r2SCAN+rVV10 predicts that the reaction Hf(NMe2)4 → HfC8H24N4(H)* (in which the surface's O-H bond parts, with what it took from the surface in brackets; Hf(NMe2)4 = tetrakis(dimethylamido)hafnium) at a full inhibitor layer of 1-hexyne (bound by BuCCH + OH* → C6H9* + H2O; 5.0 per nm²) on amorphous HfO2 surface bearing 6.7 OH groups per nm² (1.19 nm² cell) (remark: not checked against measurements; a product has no bond to the surface, and might desorb; one patch of a glass that a learned potential made; the inhibitors move aside, over an unknown barrier) has an energy of the adsorbed products relative to the separated reactants of 1.87 eV.